Calculated properties

RPBE run on Mn13Fe2 (P-1), (001) surface (remark: relaxed again to a c axis 15% shorter than its try's) finished: oxygen adsorption energy calculated with the RPBE functional = -1.22 eV, carbon adsorption energy calculated with the RPBE functional = 1.44 eV, RPBE adsorption energy difference E_ads(C) − E_ads(O) = 2.66 eV
RPBE run on Fe2Co3 (I4/mmm), (110) surface, slab: large finished: oxygen adsorption energy calculated with the RPBE functional = -0.343 eV
RPBE run on Pd2SnSb (palladium tin antimonide) (P-6m2), (10-10)-oriented surface finished: oxygen adsorption energy calculated with the RPBE functional = 1.31 eV, adsorption energy of OH calculated with the RPBE functional = 0.07 eV, ΔE_O* − ΔE_OH* from RPBE = 1.23 eV
RPBE run on NbW2B4 (niobium tungsten boride) (Immm), (112)-oriented surface, slab: large finished: oxygen adsorption energy calculated with the RPBE functional = -0.88 eV
RPBE run on γ-TiAl (P4/mmm), (110) surface finished: oxygen adsorption energy calculated with the RPBE functional = -1.544 eV
RPBE run on Ta3GaC2 (tantalum gallium carbide) (P63/mmc), (10-10)-oriented surface finished: oxygen adsorption energy calculated with the RPBE functional = -1.311 eV
RPBE run on intermetallic Fe7Co (110) surface (Im-3m) finished: oxygen adsorption energy calculated with the RPBE functional = -0.67 eV, carbon adsorption energy calculated with the RPBE functional = 1.26 eV, RPBE adsorption energy difference E_ads(C) − E_ads(O) = 1.93 eV
RPBE run on NiNb3S6 (nickel niobium sulfide) (P6322), (0001)-oriented surface finished: oxygen adsorption energy calculated with the RPBE functional = 1.83 eV, adsorption energy of CO calculated with the RPBE functional = -1.58 eV, ΔE_O* − ΔE_CO* from RPBE = 3.41 eV
RPBE run on AgCuS (silver copper sulfide) (Cmcm), (130)-oriented surface finished: oxygen adsorption energy calculated with the RPBE functional = 2.26 eV, adsorption energy of CO calculated with the RPBE functional = -0.45 eV, ΔE_O* − ΔE_CO* from RPBE = 2.71 eV
RPBE run on YAu2Si2 (yttrium gold silicide) (I4/mmm), (103)-oriented surface finished: oxygen adsorption energy calculated with the RPBE functional = -1.29 eV
RPBE run on LuNbSi (lutetium niobium silicide) (P4/nmm), (102)-oriented surface, slab: large finished: oxygen adsorption energy calculated with the RPBE functional = -2.875 eV
RPBE run on intermetallic Ti4MoCo (11-20) surface (P3m1) finished: oxygen adsorption energy calculated with the RPBE functional = -3.00 eV, adsorption energy of CO calculated with the RPBE functional = -2.68 eV, ΔE_O* − ΔE_CO* from RPBE = -0.32 eV
RPBE run on intermetallic VAl5 (11-20) surface (P6322) finished: oxygen adsorption energy calculated with the RPBE functional = -1.745 eV
RPBE run on intermetallic Gd5Ni2Bi (001) surface (I4/mcm) finished: oxygen adsorption energy calculated with the RPBE functional = -2.699 eV
RPBE run on intermetallic ScTi2Co3 (110) surface (P4/mmm) finished: oxygen adsorption energy calculated with the RPBE functional = -2.22 eV, carbon adsorption energy calculated with the RPBE functional = 0.73 eV, RPBE adsorption energy difference E_ads(C) − E_ads(O) = 2.953 eV
RPBE run on Ni2Si (Pnma), (210) surface finished: oxygen adsorption energy calculated with the RPBE functional = 0.01 eV, adsorption energy of CO calculated with the RPBE functional = -1.16 eV, ΔE_O* − ΔE_CO* from RPBE = 1.17 eV